Simulation summary

compound	symmetry	case	method	remark	result
hexagonal ruthenium metal	P63/mmc, no. 194	randomly distributed substitutional Ti on Ru sites, c = 3.1/100 per lattice site	r2SCAN on PBEsol geometries	-	rough share of the projected density of states at the Fermi level (on Ru) 98 %; rough share of the projected density of states at the Fermi level (on Ti) 2 %
bare monoclinic ZrO2(-111)	-	N atom (bonded to N and C, and to Zr of the surface) of intact adsorbed benzotriazole, coverage 0.75 per nm²	r2SCAN ΔSCF on r2SCAN+rVV10 geometries	not checked against measurements	initial-state part of the N 1s shift (relative to N bonded to N and C in gaseous benzotriazole) 2.22 eV
pristine bixbyite In2O3(111) surface	-	ligand transfer O* + PCl3 → O-PCl2* + Cl*, which hands Cl to a top In atom (originally bonded to 5 O), 1.78 nm² surface cell	transition-state theory on RPBE//r2SCAN+rVV10	not checked against measurements; a barrierless path may exist; the barrier may be largely the molecule's release from another site; the ligand ends on another atom	log10 of the rate of crossing the barrier in s⁻¹ (from the gas at 1 Torr, per free site, 150 °C) -13.2; log10 of the rate of crossing the barrier in s⁻¹ (from the gas at 1 Torr, per free site, 250 °C) -10.4; log10 of the rate of crossing the barrier in s⁻¹ (from the gas at 1 Torr, per free site, 350 °C) -8.4
amorphous Ga-Zn oxide (Ga:Zn = 1:5)	-	O atom (bonded to 4 Zn; 3.89 Å from the defect) at interstitial H (charge -1; as H on metal; nearest metals Zn at 1.7 Å, Zn at 1.7 Å, Ga at 2.9 Å, Zn at 3.2 Å and Zn at 3.2 Å)	HSE06 on r2SCAN geometries	such values missed their lab check; a learned potential made the glass; usually not the lowest form at this charge	quadrupole coupling C_Q of ¹⁷O -1.78 MHz
hafnium zirconate	Pc, no. 7	(Y_Zr–Y_Zr) defect complex, polar orthorhombic phase, Hf and Zr in alternate (001) planes, charge 0, atom: Y with 8 O at 2.11 to 2.91 Å, part of the defect	r2SCAN	-	Bader charge of Y (ground state) 2.24 e
protonolysis reaction SiHCl3(g) + HBr(g) → SiHBrCl2(g) + HCl(g)	-	-	PW6B95-D3(BJ)//ωB97X-D3(BJ)	-	reaction enthalpy at 298 K 6.1 kJ/mol
gas-phase dissociation SbH2(OtBu) → SbH(OtBu) + H	-	-	ωB97M-V//ωB97X-D3(BJ)	not checked against measurements	bond dissociation energy at 0 K 2.69 eV
SiO2 on the polar faces of Al0.25Ga0.75N	-	N dangling bond (backed by two Al and one Ga) with O in place of the N (charge 0; 1.0 Å into the Al0.25Ga0.75N from the interface at the N face (000-1) of Al0.25Ga0.75N; nearest its centre are O at 0.0 Å, Al at 1.8 Å and Al at 1.8 Å) in a stack	PBEsol on HSE06 geometries	atoms' shifts narrowly missed their lab check; one small model of the interface	initial-state Al 2p binding-energy shift caused by the defect (mean over 2 atoms 1.8 Å from the defect's centre) 0.24 eV; initial-state Ga 2p binding-energy shift caused by the defect (one atom 1.9 Å from the defect's centre) 0.24 eV; initial-state Ga 2p binding-energy shift caused by the defect (one atom 2.8 Å from the defect's centre) -0.04 eV; initial-state N 1s binding-energy shift caused by the defect (mean over 2 atoms 2.9 Å from the defect's centre, the lower in value of 2 sorts there) -0.04 eV; initial-state N 1s binding-energy shift caused by the defect (one atom 2.9 Å from the defect's centre, the higher in value of 2 sorts there) 0.03 eV; initial-state O 1s binding-energy shift caused by the defect (one atom 3.0 Å from the defect's centre, the lower in value of 2 sorts there) -0.11 eV
gas-phase reaction Ru(C2H5)Cp(CO)2 + SiCl(OSiH3)3 → RuCpCl(CO)2 + Si(OSiH3)3(CH2CH3)	-	second reactant: a molecular model of a chloride; surface modeled: silica	transition-state theory with Eckart tunneling on r2SCAN-D4//ωB97X-D3(BJ)	not checked against measurements	log10 of the rate constant in cm³ molecule⁻¹ s⁻¹ (100 °C, high-pressure limit) -41.7; log10 of the rate constant in cm³ molecule⁻¹ s⁻¹ (200 °C, high-pressure limit) -36.6; log10 of the rate constant in cm³ molecule⁻¹ s⁻¹ (300 °C, high-pressure limit) -33.2; log10 of the rate constant in cm³ molecule⁻¹ s⁻¹ (400 °C, high-pressure limit) -30.8
beta-carborundum	-	Mn_Si, 3C polytype, charge -1, spin 2, about Cs symmetry, nucleus: Mn with 4 C at 2.01 to 2.02 Å, part of the defect and with the most spin	HSE06	not checked against measurements	quadrupole coupling eQVzz/h of ⁵⁵Mn 27.7 MHz; field-gradient asymmetry η 0.15
gas-phase protolysis TaH3Cp2 + HI → TaH2Cp2I + H2	-	-	transition-state theory with Eckart tunneling on PBE0-D3(BJ)//ωB97X-D3(BJ)	the same calculation in ωB97M-V missed its lab check on rates	log10 of the rate constant in cm³ molecule⁻¹ s⁻¹ (100 °C, high-pressure limit) -18.8; log10 of the rate constant in cm³ molecule⁻¹ s⁻¹ (200 °C, high-pressure limit) -17.4; log10 of the rate constant in cm³ molecule⁻¹ s⁻¹ (300 °C, high-pressure limit) -16.5; log10 of the rate constant in cm³ molecule⁻¹ s⁻¹ (400 °C, high-pressure limit) -15.8
interstitially incorporated W in amorphous Ta2N	-	largest-void insertion with ionic relaxation, mean of the per-site values	r2SCAN	not checked against measurements; a learned potential made the glass; the glass settled further at some sites; an estimate, as the glass settled further at some sites	solution energy (against bulk W) 0.74 eV
In-Ga-O in the amorphous phase (In:Ga at. ratio 1:5)	-	O atom (bonded to 2 In and 1 Ga; 2.92 Å from the defect) at an O vacancy holding one H (charge +1; as H on metal; the missing O was bonded to 1 In and 2 Ga; nearest metals Ga at 1.7 Å, Ga at 1.8 Å, In at 2.6 Å, Ga at 3.3 Å and In at 3.7 Å)	r2SCAN	such values missed their lab check; a learned potential made the glass	quadrupole coupling C_Q of ¹⁷O 4.82 MHz; field-gradient asymmetry η 0.58
cassiterite (stannic oxide)	-	Ca_Sn, charge 0, spin 1, about C2v symmetry, nucleus: Ca with 6 O at 2.17 to 2.38 Å, part of the defect, 2.38 Å from the atom with the most spin	DD-PBE0 on HSE06 geometries	-	quadrupole coupling eQVzz/h of ⁴³Ca -4.26 MHz; net spin on the atom (in its Voronoi cell) -0.007 electrons
metathesis reaction GaHF2 + SiH4 → GaH2F + SiH3F in the gas phase	-	-	PW6B95-D3(BJ)//ωB97X-D3(BJ)	not checked against measurements	activation enthalpy at 298 K (from separated reactants, singlet path) 16.8 kJ/mol
wurtzite GaN	P63mc	As on N's site next to Li on Ga's site, charge -2, atom: Ga with 3 N at 1.96 Å and 1 As at 2.26 Å, 2.3 Å from the defect	r2SCAN ΔSCF	such values missed their lab check, which had only other elements	core-level Ga 2p binding-energy shift (relative to the perfect crystal) -1.03 eV; initial-state part of the Ga 2p shift (relative to the perfect crystal) -0.77 eV; final-state (screening) part of the Ga 2p shift (relative to the perfect crystal) -0.26 eV
V_N near the interface of coherently strained Al0.5Ga0.5N on GaN(0001)	-	GaN side of interface 1, the Ga-face (0001) of GaN facing Al0.5Ga0.5N, 1.6 Å in, 4 Ga neighbours	HSE06	one site in one model; a metastable level; this method missed its lab check	vertical level above valence band of GaN (charge +3 to +2) 1.44 eV; relaxation energy after the vertical transition (charge +3 to +2) 0.96 eV; vertical level above valence band of GaN (charge +2 to +3) -0.31 eV; relaxation energy after the vertical transition (charge +2 to +3) 0.79 eV; mass-weighted displacement ΔQ between the charge states (+3/+2) 3.9 amu^½ Å
amorphous In-Ga oxide (In:Ga = 3:1)	-	O atom (neighbours Ga at 1.96 Å (which has 4 O), Ga at 1.97 Å (4 O), In at 2.17 Å (4 O); 2.24 Å from the defect) at an O vacancy (charge +2; the missing O was bonded to 3 In and 1 Ga; nearest metals Ga at 2.0 Å, In at 2.3 Å, In at 2.7 Å, In at 2.8 Å and In at 3.1 Å)	r2SCAN	not checked against measurements; a learned potential made the glass; without the cell's charged background, about 0.2 eV higher per unit of positive charge; with the core hole its sign may differ	initial-state O 1s binding-energy shift (relative to its element's mean in the defect-free film) 1.11 eV; initial-state O 1s binding-energy shift (relative to the same atom without the defect) 0.86 eV
monoclinic hafnium dioxide	P21/c, no. 14	(Vac_O–Sr_Hf) defect complex, charge +1, spin 1/2, on the O site with 3 Hf at a mean 2.08 Å, about C1 symmetry, nucleus: O with 2 Hf at 2.06 to 2.21 Å and 1 Sr at 2.34 Å, with the most spin	DD-PBE0 on HSE06 geometries	this charge is never the stable one	isotropic ¹⁷O hyperfine coupling a -53.4 MHz; axial ¹⁷O hyperfine coupling b (A∥ = a + 2b) -106 MHz; quadrupole coupling eQVzz/h of ¹⁷O -12.6 MHz; net spin on the atom (in its Voronoi cell) 0.700 electrons
0.25 ML O(fcc)/Ir(111)-(2×2)	-	C atom (bonded to 3 H and N) of intact adsorbed HNEtMe, coverage = 0.98/nm2	PBEsol ΔSCF on r2SCAN+rVV10 geometries	its lab check passed, but had no case like this	core-level C 1s binding energy (from the Fermi level, calibrated to one measured line) 285.15 eV
zinc(II) oxide	-	(Vac_Zn–Ag_Zn) defect complex, Q = +1, S = 1, ~C1	HSE06	the ground state is unsure	net spin on all the Ag atoms 0.01 electrons; net spin on all the O atoms 1.96 electrons; net spin on all the Zn atoms 0.03 electrons
freestanding (111)-oriented cubic fluorite CeO2 (Fm-3m) film 5 cation layers thick	-	surface oxygen replaced by chlorine (2 Cl per O), 1 O exchanged per side per 51 Å²	r2SCAN+rVV10	the same calculation in HSE06 missed its lab check; the k-mesh can miss a band edge	ionisation energy (from the bulk band edge, mean of both faces) 8.09 eV
CH3C(CH)O* dissociation to CH2C(CH)O* + H* on the RuAl(110) surface exposing both Al and Ru	-	-	harmonic transition-state theory on r2SCAN+rVV10//rev-vdW-DF2	the same calculation in rev-vdW-DF2 missed its lab check on barriers; the slab's lower magnetic state isn't used	log10 of the forward rate constant in s⁻¹ (200 °C) 7.1; log10 of the forward rate constant in s⁻¹ (300 °C) 8.1; log10 of the forward rate constant in s⁻¹ (400 °C) 8.8; log10 of the backward rate constant in s⁻¹ (300 °C, per site at unit coverages) 6.3
reaction Rh(C2H4)2(acac)* → Rh(C2H4)2* + acac* on Rh(111) precovered with 11.4 Al per nm²	-	1.57 nm² cell, acac: acetylacetonate	harmonic transition-state theory on r2SCAN+rVV10//rev-vdW-DF2	the same calculation in rev-vdW-DF2 missed its lab check on clean surfaces' barriers; the layer has a lower arrangement that the search missed; the surface itself rearranges; the search may have missed a lower arrangement of the layer; the slab's lower magnetic state isn't used; may be too fast, as any rise to the separated fragments isn't counted	log10 of the reaction probability per collision from the gas (300 °C) 0.0